First-principles data

A (010) slab of monoclinic Mg₃Au₂Zn₄ (space group C2/m) (6.4-Å-thick slab) was studied in r2SCAN, where its surface energy equals 1.0 J/m². Within MACE-MPA-0 (machine-learned potential), a (100) slab of tetragonal PdNiP (space group P4/nmm) (3.6-Å-thick slab) is found to have a surface energy of 1.1 J/m². A (100) slab of tetragonal Zr₂Sn (space group P4/nmm) (4.1-Å-thick slab) was studied in r2SCAN+rVV10, where its surface energy equals 1.9 J/m². A (0001) slab of hexagonal Fe₃Si (space group P6₃/mmc) (8.1-Å-thick slab) was studied in r2SCAN (remark: doubtful), where its surface energy equals 1.9 J/m². Within r2SCAN, a (110) slab of tetragonal TiPd (space group P4/mmm) (15.8-Å-thick slab) is found to have a surface energy of 2.0 J/m². Within PBEsol, a (110) slab of orthorhombic ordered La₂AsTe₀.₅S₀.₅ (space group Imma) (15.3-Å-thick slab) is found to have a surface energy of 0.6 J/m². Within PBEsol, a (101̄0) slab of trigonal PtNi₂Al₃ (space group P3̄m1) (10.8-Å-thick slab) is found to have a surface energy of 1.9 J/m². A (110) slab of cubic WCr (space group Pm3̄m) (4.2-Å-thick slab) was studied in HSE12 (remark: doubtful: it includes the strain energy of another functional's geometry), where its surface energy equals 3.9 J/m². Within r2SCAN, a (100) slab of tetragonal SrPdAl₃ (space group I4mm) (13.0-Å-thick slab) is found to have a surface energy of 1.1 J/m². Within HSE06, the (010) surface of Sc2PtSn (space group P21/m) (4.4 Å film) (remark: doubtful: it includes the strain energy of another functional's geometry) is found to have a surface energy of 1.3 J/m². A (112̄0) slab of rhombohedral Mg₄Ag₃Ge (space group R3̄m) (4.7-Å-thick slab) was studied in PBEsol, where its surface energy equals 0.8 J/m². Within rev-vdW-DF2, a (010) slab of monoclinic ordered GeSe₀.₅Te₀.₅ (space group Cm) (10.1-Å-thick slab) (remark: doubtful: it includes the strain energy of another functional's geometry) is found to have a surface energy of 0.5 J/m². Within r2SCAN+SOC, a (101) slab of tetragonal RhPt₄Al₅ (space group P4/m) (11.3-Å-thick slab) (remark: doubtful: it includes the strain energy of another functional's geometry) is found to have a surface energy of 1.6 J/m². Within HSE06, a (101) slab of tetragonal Ru₄FeGa₅ (space group P4/mmm) (11.7-Å-thick slab) (remark: doubtful: it includes the strain energy of another functional's geometry) is found to have a surface energy of 2.3 J/m². A (010) slab of orthorhombic BiSeI (space group Pnma) (8.5-Å-thick slab) was studied in r2SCAN+D3(BJ) (remark: doubtful: it includes the strain energy of another functional's geometry), where its surface energy equals 0.4 J/m². Within r2SCAN+D3(BJ)+SOC, a (100) slab of tetragonal AgAl (space group P4/nmm) (8.6-Å-thick slab) (remark: doubtful: it includes the strain energy of another functional's geometry) is found to have a surface energy of 1.4 J/m².